First-principles data

With HSE06, we obtain for the (100) surface of HgZn2SSe2 (space group I-4m2) (4.0 Å film) an ionization potential of 5.85 eV.
With rMS-RPBEl, we obtain for PdCu2Sn4 (space group R-3m) a density of states within about 0.2 eV of the Fermi level of 0.365 states/eV per atom.
Calculations on ordered MgTe$_{0.5}$S$_{0.5}$ (space group Cm) with LDA yield a mean electron effective mass of 0.23 electron masses.
With PBEsol, we obtain for neutral V$_{Rh}$ (6-fold site) in MnRh$_{5}$Se$_{8}$ (space group I$\bar{4}$m2) (28-atom supercell) a mean outward shift of the defect site's first shell of neighbours of 0.007 Å and a largest shift of a host atom of 0.108 Å.
Calculations on IrCo$_{9}$ (space group P$\bar{6}$m2) with LDA yield a density of states within about 0.4 eV of the Fermi level of 1.170 states/eV per atom, a spin polarisation near the Fermi level of -21.29 % and a largest spin moment on one atom of 1.611 μB.
With LDA, we obtain for MnFe6Co (space group I4/mmm) a density of states within about 0.4 eV of the Fermi level of 1.209 states/eV per atom, a spin polarisation near the Fermi level of 21.38 % and a largest spin moment on one atom of 2.089 μB.
Calculations on Br$_{S}$ (site 6 of 8) in HfSn$_{2}$PtS$_{8}$ (space group P3m1) (site fraction 1/24) with r2SCAN (remark: doubtful: the moment doesn't fit the electron count, so bands are partly filled on this k-mesh) yield a net spin moment of the cell of 0.599 μB and a largest spin moment on one atom of 0.056 μB.
Calculations on the (1 0 0) surface of ordered Hg$_{0.6}$Zn$_{0.4}$Te (space group C2) (15.0 Å thick layer) with r2SCAN yield an ionization potential of 5.49 eV.
With optB88-vdW, we obtain for La2Sc2Ge2N (space group I4/mmm) a calculated band gap of 0.00 eV.
With DSH, we obtain for Nb substituting for Hf in HfZr2SnSe8 (space group P-3m1) (1 in 4) a calculated gap between filled and empty levels of 0.000 eV and a largest spin moment on one atom of 0.701 μB.
With HSE06, we obtain for Fe$_{In}$ in wolframite InNbO$_{4}$ (site fraction 1/4) a substitution energy of 0.13 eV.
Calculations on the (0 0 1) surface of Cs$_{2}$PaF$_{7}$ (space group C2/c) (13.9 Å thick layer) with r2SCAN yield an ionization potential of 8.23 eV.
With LDA, we obtain for Ti$_{Si}$ in 2H-Si (site fraction 1/36) a calculated widest gap near the Fermi level of 0.286 eV and a calculated gap between filled and empty levels of 0.286 eV. Measurements on undoped Si (4H, P63/mmc) find an optical gap of 1.2 eV (single crystal).
With MACE-MPA-0 (machine-learned potential), we obtain for ScTiIr (space group Pnma) a shear modulus (Hill average) of 40.38 GPa, a Young's modulus (Hill average) of 109.6 GPa, a Poisson's ratio (Hill average) of 0.357, a longitudinal speed of sound in a polycrystal of 4.581 km/s, a transverse speed of sound in a polycrystal of 2.159 km/s and an elastic Debye temperature of 274.9 K.
Calculations on the (10$\bar{1}$1) surface of Ca$_{2}$SF$_{2}$ (space group P$\bar{3}$m1) (9.0 Å thick layer) with r2SCAN yield an ionization potential of 2.37 eV.
With HSE06, we obtain for the (1 1 0) surface of ScHfRhZn (space group P4mm) (6.9 Å thick layer) a calculated band gap of 0.00 eV.
With r2SCAN, we obtain for the (1 1 0) surface of Mn$_{3}$Fe$_{3}$Ni$_{4}$ (space group P4/mmm) (5.2 Å thick layer) (remark: doubtful: it includes the strain energy of another functional's geometry) a surface energy of 1.48 J/m².
Calculations on CdHg$_{4}$SSe$_{4}$ (space group I$\bar{4}$m2) with PET-OMat-S (machine-learned potential) yield an elastic constant C44 of 22.13 GPa, a Poisson's ratio (Hill average) of 0.345, a longitudinal speed of sound in a polycrystal of 2.998 km/s, a transverse speed of sound in a polycrystal of 1.459 km/s and an elastic Debye temperature of 157.3 K.
Calculations on Ta substituting for Mo in V2Mo2Al3 (space group R-3m) (1 in 8) with PBEsol yield a substitution energy of 0.41 eV.
Calculations on the (11$\bar{2}$0) surface of LaFeSi$_{2}$ (space group R$\bar{3}$m) (3.9 Å thick layer) with PBEsol+DMFT yield a largest lasting moment of a d shell in the paramagnet of 1.825 μB, a largest instantaneous moment of a d shell of 2.252 μB and a mass enhancement of the quasiparticles of 3.498.
With PBEsol, we obtain for S$_{Se}$ (site 1 of 2) in Ge$_{5}$Se$_{6}$ (space group C2/m) (with 16.7% sulfur) a lattice constant a of 6.601 Å, a lattice constant b of 11.38 Å, a lattice constant c of 6.677 Å, a mean distance from the doped site to its 5 nearest neighbours of 2.633 Å and a change in volume per atom of -1.605 %.
Calculations on Pb substituting for Al (next to 1 Al and 11 Cu) in Cu8Al3 (space group C2/m) (11.1% Pb) with r2SCAN yield a density of states within about 0.4 eV of the Fermi level of 0.252 states/eV per atom.
With LDA, we obtain for Pt$_{5}$Ni$_{4}$Cu (space group P4/mmm) a density of states within about 0.4 eV of the Fermi level of 1.529 states/eV per atom, a spin polarisation near the Fermi level of -18.46 % and a largest spin moment on one atom of 0.530 μB.
With r2SCAN, we obtain for W$_{Zn}$ in chalcopyrite ZnSnAs$_{2}$ (with 10% tungsten) a lattice constant a of 5.873 Å, a lattice constant c of 11.81 Å, a mean distance from the doped site to its 4 nearest neighbours of 2.419 Å and a change in volume per atom of 0.688 %.